We ran B3LYP-D4/C-PCM with no outer waters on aqueous [MoO2(C6H5O7)(OH)]²⁻ (distorted octahedral, singlet, ligand bound by 1 alcohol O and 2 carboxyl O, protonated at carboxyl O; ligand, in any protonation state: citrate) and found that its bond length from Mo to the ligand's alcohol O is 1.946 Å, its d_min(Mo–O_carboxyl) is 2.256 Å, its longest bond distance between Mo and a carboxyl O of the ligand is 2.311 Å, its d(Mo–O_oxo) is 1.719 Å and its Mo–OH bond length is 1.933 Å.

We ran B3LYP-D4/C-PCM with no outer waters on MoO₂(C₆H₆O₇)(OH)⁻ (aq) (distorted octahedral, singlet, ligand bound by 1 alcohol O and 2 carboxyl O, protonated at carboxyl O ×2; ligand, in any protonation state: citrate) and found that its bond length from Mo to the ligand's alcohol O is 1.943 Å, its d_min(Mo–O_carboxyl) is 2.219 Å, its longest bond distance between Mo and a carboxyl O of the ligand is 2.531 Å, its shortest bond length from Mo to oxo is 1.709 Å, its longest bond length from Mo to oxo is 1.715 Å and its Mo–OH bond length is 1.921 Å.